Zn4Pt3Rh (space group No. 123), gallium incorporated on the zinc sublattice, substitution level 1/16 / DFT-HSE06 (remark: doubtful: the cells may differ in a second way, such as a distortion that only some of them made, so their differences needn't come from the stated change) / density of states within about 0.4 eV of the Fermi level: 0.205 states/eV per atom
Sn3AuPt4Ca2 (space group No. 21), cadmium incorporated on the tin sublattice (5-fold site), substitution level 1/9 / DFT-r2SCAN / density of states within about 0.4 eV of the Fermi level: 0.391 states/eV per atom
Pd4Ru4Sb3As (space group No. 215) / DFT-r2SCAN / density of states within about 0.4 eV of the Fermi level: 0.563 states/eV per atom / shear modulus (Hill average): 51.79 GPa / Young's modulus (Hill average): 140.7 GPa / energy of mixing from RuPdSb and RuPdAs in the F-43m structure: 4.977 meV/atom / Poisson's ratio (Hill average): 0.359 / longitudinal speed of sound in a polycrystal: 4.882 km/s
GaRuSc (space group No. 189), neutral gallium monovacancy (next to 6 Ru and 3 Sc), 27-atom supercell / DFT-PBEsol / density of states within about 0.4 eV of the Fermi level: 0.598 states/eV per atom
Al4Ni2MoTi (space group No. 25) / HISS / density of states within about 0.4 eV of the Fermi level: 0.368 states/eV per atom
Ag2Pd5Zr (space group No. 139), neutral palladium-on-silver antisite defect, 32-atom supercell / DFT-PBEsol / density of states within about 0.4 eV of the Fermi level: 0.377 states/eV per atom
Ni2AgCu3 (space group P4/mmm) / DFT-PBEsol / density of states within about 0.4 eV of the Fermi level: 1.116 states/eV per atom
FeCo2 (space group P-3m1), Cu substituting for Fe, 1 in 12 / r²SCAN+rVV10 / density of states within about 0.4 eV of the Fermi level: 0.712 states/eV per atom / spin polarisation near the Fermi level: -61.59 % / net spin moment of the cell: 77.13 μB / largest spin moment on one atom: 3.023 μB
Mg4Ca3Sr (space group No. 123), zirconium incorporated on the calcium sublattice (site 1 of 3), doped with 16.7% zirconium / optB88-vdW / density of states within about 0.4 eV of the Fermi level: 0.850 states/eV per atom
MgLaZn2In (space group F222) / DFT-PBEsol / density of states within about 0.4 eV of the Fermi level: 0.563 states/eV per atom
Y8C2SeS3 (space group C2/m) / DFT-r2SCAN / density of states within about 0.4 eV of the Fermi level: 0.477 states/eV per atom / energy of mixing from Y4CS2 and Y4CSe2 in the Cmmm structure: 3.578 meV/atom
NaGe6 (space group No. 63) / DFT (LDA) / density of states within about 0.4 eV of the Fermi level: 0.301 states/eV per atom
Ta3B4 (space group No. 71) / DFT (LDA) / density of states within about 0.4 eV of the Fermi level: 0.274 states/eV per atom
SnCdPb2Te4 (space group No. 99), phosphorus incorporated on the tellurium sublattice (next to 1 Cd, 1 Pb and 4 Sn), substitution level 1/16 / DFT (LDA) / density of states within about 0.4 eV of the Fermi level: 0.284 states/eV per atom
rutile VO2 (space group No. 136), silicon incorporated on the oxygen sublattice, doped with 12.5% silicon / TM (remark: doubtful: the cells may differ in a second way, such as a distortion that only some of them made, so their differences needn't come from the stated change) / density of states within about 0.4 eV of the Fermi level: 0.415 states/eV per atom / spin polarisation near the Fermi level: 86.56 % / net spin moment of the cell: 8 μB / largest spin moment on one atom: 2.007 μB
MAX-phase GaTa2C, lead incorporated on the gallium sublattice, substitution level 1/8 / r²SCAN+SOC / density of states within about 0.4 eV of the Fermi level: 0.366 states/eV per atom
WV2CrN4 (space group No. 187) / DFT-HSE06 / density of states within about 0.4 eV of the Fermi level: 0.398 states/eV per atom
AlPt2Y3Mg3 (space group No. 157), neutral platinum monovacancy, 54-atom supercell / HLE17 / density of states within about 0.4 eV of the Fermi level: 0.735 states/eV per atom
Ga4NiRuY2 (space group No. 38), neutral ruthenium-on-nickel antisite defect, 32-atom supercell / DFT-PBEsol / density of states within about 0.4 eV of the Fermi level: 0.641 states/eV per atom
Sc6ZnIn (space group P4/mmm) / DFT-HSE06 / density of states within about 0.4 eV of the Fermi level: 1.080 states/eV per atom
PdSbF6 (space group No. 225) / HLE17 / density of states within about 0.4 eV of the Fermi level: 0.510 states/eV per atom
A15 W3Si (space group No. 223) / WC / density of states within about 0.4 eV of the Fermi level: 0.439 states/eV per atom
AlZrHf4 (space group No. 174) / LAK / density of states within about 0.4 eV of the Fermi level: 0.694 states/eV per atom
CuO (space group No. 131), lead incorporated on the copper sublattice, doped with 5% lead / r²SCAN+SOC / density of states within about 0.4 eV of the Fermi level: 0.519 states/eV per atom